Computed values

α-quartz SiO2, (Al_Si + V_O) complex, net spin moment: 0 μB for charge +1, 1 μB for charge 0, metastable defect configuration for charge 0 by r2SCAN meta-GGA (remark: one charge is never the lowest (negative U); this method missed its lab check) → transition level ε(+/0) measured from the VBM 4.79 eV, transition level ε(+/0) measured down from the CBM 1.82 eV
pristine monoclinic HfO2(-111), N atom (in C2H6N; bonded to 2 C, and to Hf of the surface; N-C 1.45 to 1.46 Å, N-surface Hf 2.14 Å) of the adsorbed product of the step Hf(NMe2)3* → Hf(NMe2)2* + NMe2* (earlier: Hf(NMe2)4 dissociates at its bond to NMe2), θ = 0.76 nm⁻² by PBEsol ΔSCF on r2SCAN+rVV10 geometries (remark: not checked against measurements; the product may have lower forms) → N 1s XPS peak shift in binding energy, with N bonded to 2 C and one Hf in vapor-phase Hf(NMe2)4 set to zero -0.77 eV
Mo [Im-3m], ordered substitutional alloy with Sb occupying 1/16 of the Mo sites, uncharged Mo15Sb ordered cell, symmetry Pm-3m, pulled along [100] under uniaxial stress by r2SCAN meta-GGA → volume strain ε_V in tension at ε = 1% 0.4 %, volume strain ε_V in tension at ε = 2.5% 1.0 %, volume strain ε_V in tension at ε = 5% 2.1 %, volume strain ε_V in tension at ε = 7.5% 3.0 %, volume strain ε_V in tension at ε = 10% 3.8 %, volume strain ε_V in tension at ε = 12.5% 4.4 %
clean W(110) surface after addition of 3.5 O/nm², recoil ejection of WO from the surface, WO kicked as a unit along the outward surface normal, shared ligands included, 10 W-W and 2 O-W surface bonds, W 1.15 Å below the topmost atom, 0.85 nm² supercell, T = 0 K, one 11.77 eV recoil trajectory, fragment taken as the kicked atoms with whatever ligands clung to them, less any lost by r2SCAN molecular dynamics → μ of the departing fragment within its integration spheres at 16.03 fs 0.00 μ_B, μ of the departing fragment within its integration spheres at 33.18 fs 0.00 μ_B, μ of the departing fragment within its integration spheres at 54.18 fs 2.08 μ_B, μ of the departing fragment within its integration spheres at 78.18 fs 3.40 μ_B, μ of the departing fragment within its integration spheres at 105.16 fs 3.34 μ_B, μ of the departing fragment within its integration spheres at 141.16 fs 3.82 μ_B
adsorbed CH3F on a bare monoclinic ZrO2 (-111) surface, 0.75 intact molecules per nm² by r2SCAN+rVV10 → net Bader charge of the adsorbate 0.00 e, E_vac(after adsorption) − E_vac(before adsorption) -0.48 eV
hexagonal SiC [P63mc], N_C at the Si core of the vacancy-type Frank partial, 4H polytype, b = 1/4[0001], u = ⟨11-20⟩, stacking-fault plane (0001), lowest-energy core model found, linear defect density 1 per 12.3 Å by r2SCAN meta-GGA (remark: this method missed its lab check in Si) → binding energy to the dislocation in charge state +1 (positive = attractive) 0.40 eV